DFT results

Calculations on the thallium bismuth plutonium sulfide Tl3Bi2PuS6 (C2/m, no. 12) with r²SCAN+rVV10 yield a formation enthalpy of -0.84 eV atom⁻¹.
Calculations on Fe5Pt (Cmmm) with DFT-r2SCAN yield a g(E_F) of 0.46 per eV per atom.
With DFT-r2SCAN, we obtain for Mg2RhGa6 intermetallic (P-3m1, no. 164) a resistivity–mean free path product along the worst axis of 15.4 ×10⁻¹⁶ Ω m².
With DFT-r2SCAN, we obtain for the nickel bismuth arsenide NiBiAs (Pmn21, no. 31) a g(E_F) of 0.47 per eV per atom.
With r²SCAN+rVV10, we obtain for the thallium lead hafnium selenide Tl2PbHfSe4 (C2/c, no. 15) an average QTAIM charge of Tl of 0.56 e, an average QTAIM charge of Pb of 0.96 e, an average QTAIM charge of Hf of 2.09 e and an average QTAIM charge of Se of -1.04 e.
With DFT-HSE06, we obtain for NbSbO5 (C2/c) a calculated smallest valence-to-conduction band separation at the same k-point of 4.22 eV, a bandgap calculated with spin–orbit coupling (SOC) of 3.83 eV and a calculated smallest same-k valence-to-conduction gap with SOC of 4.22 eV.
Calculations on CaPuTe2 (P-3m1) with r²SCAN+rVV10 yield a volume of 31.7 Å^3/atom.
With DFT-r2SCAN, we obtain for the strontium tantalum germanide SrTaGe3 (P63/mmc, no. 194) a rigidity modulus of 63.6 GPa, a Young's modulus of elasticity of 156 GPa, a Poisson ratio (ν) of 0.22, a ρ of 7.67 g cm⁻³, an incompressibility K of 94.0 GPa and an A_U of 0.01.
Calculations on NiAuSn6 (R-3) with DFT-r2SCAN yield an average atomic basin volume of nickel from Bader analysis of 15.5 Å^3, an average atomic basin volume of gold from Bader analysis of 25.7 Å^3 and an average atomic basin volume of tin from Bader analysis of 25.1 Å^3.
With DFT-r2SCAN, we obtain for Mg4AgAu5 intermetallic (P4/mmm, no. 123) a nearest-neighbour Mg–Au distance of 2.77 angstrom and a nearest-neighbour Ag–Au distance of 2.88 angstrom.
With DFT-r2SCAN, we obtain for TaNb4Au intermetallic (P2/m, no. 10) a volume of 17.8 Å^3/atom.
With DFT-r2SCAN, we obtain for Nb3Ni3C (Fd-3m) a formation enthalpy of -0.33 eV atom⁻¹.
With DFT-r2SCAN, we obtain for the sodium thulium sulfide NaTmS2 (R-3m, no. 166) an incompressibility of 52 GPa.
With DFT-r2SCAN, we obtain for the iron cobalt iridium silicide Fe4CoIrSi2 (P-4m2, no. 115) (remark: metallic, and in good metals electrons carry most of the heat) a B/G ratio of 2.40, a longitudinal sound velocity v_L of 6.07 km/s, a transverse speed of sound of 3.14 km/s, a mean sound velocity v_m of 3.52 km/s, a Θ_D of 464 K and a glass limit of κ_lat of 1.3 W m-1 K-1.
With DFT-r2SCAN, we obtain for the americium titanium oxide Am2Ti2O7 (Cmc21, no. 36) a n(Am 6d) per atom summed over filled states of 1.1, an occupied Am 6d band centre relative to the VBM of -4.97 eV, a n(Am 5f) per atom summed over filled states of 6.2, an occupied Am 5f band centre relative to the VBM of -0.94 eV, a n(Ti 3d) per atom summed over filled states of 2.0 and an occupied Ti 3d band centre relative to the VBM of -5.06 eV.
With DFT-r2SCAN, we obtain for Sc11Ni4Al9 intermetallic (Cmmm, no. 65) an average atomic basin volume of scandium from Bader analysis of 11.9 Å^3, an average atomic basin volume of nickel from Bader analysis of 21.1 Å^3 and an average atomic basin volume of aluminum from Bader analysis of 23.8 Å^3.
Calculations on Ag2Mo3O9(SeO3) (P21/c, no. 14) with r²SCAN shifted to the HSE06 gap yield a n(589 nm) for E ⊥ bc of 2.27, a refractive index n_b at 589 nm of 2.32 and a refractive index along the c axis at 589 nm of 2.61.
With r²SCAN+rVV10, we obtain for C16H18Cs2N4O12V2 (P-1, no. 2) a nearest-neighbour Cs–O distance of 2.98 angstrom.
With DFT-r2SCAN, we obtain for NbFe6Al5 intermetallic (Immm, no. 71) a rigidity modulus of 85.0 GPa, a Young's modulus of elasticity of 203 GPa, a Poisson ratio (ν) of 0.19, a ρ of 6.08 g cm⁻³, an incompressibility K of 109 GPa and an A_U of 0.79.
Calculations on the barium holmium copper oxide Ba2HoCu3O6 (P4/mmm, no. 123) with r²SCAN+U yield a formation enthalpy of -2.21 eV atom⁻¹.
Calculations on PdCuAuIn intermetallic (F-43m, no. 216) with DFT-r2SCAN yield a formation enthalpy of -0.24 eV atom⁻¹.
With DFT-r2SCAN, we obtain for BaSrAl2 (Amm2) a volume of 36.4 Å^3/atom.
Calculations on BaAg4Al9 (I4/mcm) with DFT-r2SCAN yield a volume of 18.8 Å^3/atom.
Calculations on Pd8ZnAs2 (Cm) with DFT-r2SCAN yield a rigidity modulus of 25.7 GPa, a Young's modulus of elasticity of 73.2 GPa, a Poisson ratio (ν) of 0.42, a ρ of 10.5 g cm⁻³, an incompressibility K of 156 GPa and an A_U of 2.5.
With DFT-r2SCAN, we obtain for ZrTi2InB (P4/mmm) a real part of the dielectric function at 633 nm of 17 and an absorptive part ε_2 of the complex permittivity for 633 nm light of 22.
With DFT-r2SCAN, we obtain for the 99Ru Mössbauer spectrum of Ag3RuF7 (Cm) a chemical isomer shift of Ru relative to ruthenium metal of -0.52 mm/s, a signed quadrupole coupling constant (QCC) of Ru of 1.47 mm/s, an EFG tensor eigenvalue V_zz for Ru of 19.0 ×10²¹ V/m² and an EFG asymmetry parameter η at the Ru site of 0.24.
Calculations on the lithium cobalt oxide Li3Co9O16 (P1, no. 1) with r²SCAN+U yield an electron mass in a direction 4° away from the perpendicular to the b–c plane of 13 m_e and an electron effective mass m_e* at 3° from c of 43 m_e.
Calculations on the potassium bismuth plutonium oxide K4BiPu3O12 (P-1, no. 2) with r²SCAN+U yield a calculated band gap E_g of 1.06 eV.
Calculations on the silver scandium fluoride Ag7ScF12 (R-3, no. 148) with DFT-r2SCAN yield a rigidity modulus of 10.8 GPa, a Young's modulus of elasticity of 30.4 GPa, a Poisson ratio (ν) of 0.41, a ρ of 5.78 g cm⁻³, an incompressibility K of 52.2 GPa and an A_U of 0.55.
Calculations on the potassium beryllium molybdenum fluoride KBe2MoF8 (R-3, no. 148) with DFT-HSE06 yield a calculated band gap E_g of 4.60 eV.
With DFT-r2SCAN, we obtain for La3Mg2Pd3In (Amm2) an average atomic basin volume of lanthanum from Bader analysis of 24.1 Å^3, an average atomic basin volume of magnesium from Bader analysis of 9.4 Å^3, an average atomic basin volume of palladium from Bader analysis of 33.4 Å^3 and an average atomic basin volume of indium from Bader analysis of 26.3 Å^3.
Calculations on the barium calcium neptunium oxide Ba3CaNp2O9 (C2/m, no. 12) with DFT-r2SCAN yield a net spin moment of 0.00 Bohr magnetons per atom.